Calculated properties

[SevenNet-l3i5 (machine-learned potential)] LaCu2Ge2 (space group I4/mmm), (100) surface, 8.5 Å film: specific surface energy = 1.11 J m⁻²
[DFT (PBE)] Zr3Al, (111) film, about 8 Å thick, with Cd for the outermost Al: mean NN distance = 3.015 angstrom, thickness between the outermost atoms = 5.320 angstrom, nearest-neighbour separation between a substitutional atom and the host film = 3.107 angstrom
[DFT-LDA] cubic GaN: calculated VBM–CBM gap = 1.56 eV [experiment: band gap 3.3 eV (zincblende, low temperature)]
[MACE-MPA-0 (machine-learned potential)] rutile GeO2 (space group P42/mnm), (100) surface, 11.0 Å film: specific surface energy = 0.90 J m⁻²
[DFT-LDA] ZnSe, (110) film, about 8 Å thick, with S for the outermost Se: EA = 4.23 eV
[r2SCAN+SOC] (111) ThTl3 surface (space group Pm-3m), 8.2-Å-thick slab: calculated VBM–CBM gap = 0.00 eV [experiment: bulk ThTl3 (Pm-3m): band gap 0 eV (a metal, no gap)]
[DFT (PBEsol)] MoSTe, nanosheet (remark: doubtful): IP = 5.85 eV
[PET-OMat-S (machine-learned potential)] (001) B2CoNi surface (space group P21/m), 16.0-Å-thick slab: specific surface energy = 2.09 J m⁻²
[DFT (PBE)] IrNiCu2Al4 (space group Cmmm): average volume per atom = 13.2 A^3/atom
[DFT (PBEsol)] (010) BiSbSeTe2 surface (space group Cm), 4.3-Å-thick slab: EA = 3.65 eV
[DFT (PBEsol)] (110) NbO surface (space group Pm-3m), 10.9-Å-thick slab: mean NN distance = 2.059 angstrom, separation of the film's two opposite outermost atomic planes = 8.943 angstrom, minimum nearest-neighbour distance = 2.020 angstrom
[PET-MAD-S 1.6 (machine-learned potential)] (100) AlAs5Ga4 surface (space group Imm2), 8.1-Å-thick slab: specific surface energy = 0.71 J m⁻²
[DFT-LDA] (001) Al4GeO8 surface (space group C2/m), 22.7-Å-thick slab (remark: doubtful: it includes the strain energy of another functional's geometry): specific surface energy = 1.89 J m⁻²
[DFT (PBEsol)] (100) Mo3Ti2 surface (space group C2/m), 6.3-Å-thick slab: mean NN distance = 2.557 angstrom, separation of the film's two opposite outermost atomic planes = 4.729 angstrom, minimum nearest-neighbour distance = 2.474 angstrom
[BLYP] (010) ferroelectric NNaO2 surface, 5.4-Å-thick slab: IP = 6.00 eV
[r2SCAN meta-GGA] CoNiGeSi (space group Pmm2), (110) surface, 4.4 Å film: work function φ = 4.91 eV
[DFT (PBE)] (010) IrSi2Ti surface (space group P21/m), 8.0-Å-thick slab (remark: doubtful: it includes the strain energy of another functional's geometry): specific surface energy = 1.26 J m⁻²
[DFT (PBEsol)] Al4MgO8Zn (space group I-4m2), Cd-for-Al substitution (Cd_Al), 1 of 8 replaced (remark: doubtful): total magnetization of the cell = 0.495 Bohr magnetons, largest atomic spin magnetic moment = 0.087 Bohr magnetons
[DFT (PBEsol)] (11-20) N2NbV surface (space group P3m1), 4.6-Å-thick slab: mean NN distance = 1.883 angstrom, separation of the film's two opposite outermost atomic planes = 3.292 angstrom, minimum nearest-neighbour distance = 1.834 angstrom
[PET-MAD-S 1.6+D3(BJ) (machine-learned potential)] 4H-CSi: enthalpy of formation = -0.36 eV per atom [experiment: formation enthalpy -66.6 kJ/mol (4H)]
[DFT (PBEsol)] Au2La (space group P6/mmm): density of electronic states g(E) within roughly 0.2 eV on either side of the Fermi level = 0.800 states/eV per atom, average electron speed at the Fermi level = 4.665 10⁵ m/s
[r2SCAN+rVV10] Pt4SSe7 (space group Pm): density of electronic states g(E) within roughly 0.4 eV on either side of the Fermi level = 0.201 states/eV per atom
[HSE06@PBE] (010) Ge3SSeTe surface (space group Cm), 7.9-Å-thick slab: calculated VBM–CBM gap = 1.25 eV
[DFT (PBEsol)] Bi2Ge2Te5 (space group Cm): mass per unit volume = 7.079 g/cm³, mean NN distance = 2.873 angstrom, a-axis lattice constant = 13.55 angstrom, b-axis lattice constant = 6.098 angstrom, cell length c = 9.559 angstrom, cell angle beta (conventional cell) = 134.5 ° [experiment: Bi2Ge2Te5 (trigonal, P-3m1): density 7.17 g/cm³ (293 K, calculated from lattice parameters)]
[PET-OMat-S (machine-learned potential)] FeLa4Mn3Si4 (space group I-42m): enthalpy of formation = -0.52 eV per atom
[DFT (PBEsol)] GeO5W (space group Cm): mass per unit volume = 6.877 g/cm³, mean NN distance = 1.839 angstrom, a-axis lattice constant = 12.23 angstrom, b-axis lattice constant = 6.998 angstrom, cell length c = 6.769 angstrom, cell angle beta (conventional cell) = 122.7 °
[DFT (PBEsol)] (111) CdZr3 surface (space group Pm-3m), 5.1-Å-thick slab: mean NN distance = 2.981 angstrom, separation of the film's two opposite outermost atomic planes = 2.593 angstrom, minimum nearest-neighbour distance = 2.960 angstrom
[DFT (PBE)] Sc3In2AlN6 (space group P3m1), neutral N vacancy (site 4 of 6), 36-atom cell, from the pure elements: defect formation energy = 3.82 eV
[r2SCAN meta-GGA] rock-salt CdO: a-axis lattice constant = 4.724 angstrom, mass per unit volume = 8.089 g/cm³, mean NN distance = 2.362 angstrom, mean bond length at the Cd site for 6-fold coordination = 2.362 angstrom [experiment: a = 4.7 Å, density 8150 kg/m³, or 8.15 g/cm³ (cubic, 298 K)]
[r2SCAN+rVV10] B2 CoGa, Ru-for-Ga substitution (Ru_Ga), 1 of 16 replaced: density of electronic states g(E) within roughly 0.4 eV on either side of the Fermi level = 0.481 states/eV per atom, spin polarization near EF = 4.58 %, total magnetization of the cell = 12.6 Bohr magnetons, largest atomic spin magnetic moment = 1.666 Bohr magnetons
[DFT (PBE)] calcite-type CMgO3, B-for-C substitution (B_C), 12.5% B doping: total magnetization of the cell = 1 Bohr magnetons, largest atomic spin magnetic moment = 0.214 Bohr magnetons
[DFT (PBEsol)] β-Ge3N4 (space group P63/m), (0001) surface, 4.6 Å film: EA = 5.67 eV